Calculations on CuP₂BiSe₆ (P3̄1c) (uniaxially strained by +1.5% along [112̄0]) with PBE+D3(BJ) yield a mean transverse strain of -0.527 %. With PET-OMat-S (machine-learned potential), we obtain for the cadmium zinc sulfide Cd₃ZnS₄ (Cmmm) a volume of 20.3 Å³/atom.